DFT results

harmonic transition-state theory on r²SCAN+rVV10//rev-vdW-DF2 gives the reaction CH3C(CH2)C(C)CH2* + O* → CH2C(C)C(CH2)CH2* + OH* on the Ru(10-15) surface (remark: the same calculation in rev-vdW-DF2 missed its lab check on barriers; the barrier may be too low, as DFT didn't follow the whole path) a log10 of the forward rate constant in s⁻¹ at 200 °C, per site at unit coverages of -4.7, a log10 of the forward rate constant in s⁻¹ at 300 °C, per site at unit coverages of -1.6, a log10 of the forward rate constant in s⁻¹ at 400 °C, per site at unit coverages of 0.5 and a base-10 logarithm of the per-site reverse rate constant in s⁻¹ at 300 °C and unit coverages of 0.7.

r²SCAN + Boltzmann transport gives fcc Cu(100) with a Ti coverage of 7.8 atoms/nm², randomly deposited and annealed (mean of 2 samples, 102 Å² surface cell) (remark: this method missed its lab check; the added atoms have clustered) a diffusivity of surface scattering, 1 - p (0 if perfectly specular) of 1.012 and a thickness-normalised excess resistivity Δρ·d for one surface of a thick film of 11.56 μΩ cm nm.

harmonic transition-state theory on rev-vdW-DF2 gives the reaction Rh(cyclo[CH2CHCHCHCHCH])(MeCp)* → Rh(MeCp)* + cyclo[CH2CHCHCHCHCH]* on Rh(111) (remark: this method missed its lab check on barriers; the barrier may be too low, as DFT didn't follow the whole path; the barrier may be far too high, as the path may not begin at the reactant's lowest pose) a log10 of the forward rate constant in s⁻¹ at 200 °C of 6.3, a log10 of the forward rate constant in s⁻¹ at 300 °C of 7.5, a log10 of the forward rate constant in s⁻¹ at 400 °C of 8.3 and a base-10 logarithm of the per-site reverse rate constant in s⁻¹ at 300 °C and unit coverages of 3.3.

RPBE//r²SCAN+rVV10 predicts that the etch step (*Si)2(*SiCl)Si• + CH2F2(g) → (*Si)2(*SiCl)SiF + CH2F(g) (the dangling bond taking F from CH2F2) on silicon (100) surface in the 2×1 reconstruction with one chlorine atom at each end of every dimer (1.18 nm² cell) (remark: r2SCAN+rVV10 missed its lab check on barriers; semilocal DFT tends to lower or remove radicals' barriers) has an activation barrier relative to the adsorbed reactants of 0.77 eV, a ΔE‡ measured from the separated reactants of 0.85 eV, a reverse barrier from the adsorbed products of 1.21 eV and an overall reaction barrier, taken as the greatest climb from any state to a later one on the energy profile including desorption of 0.85 eV.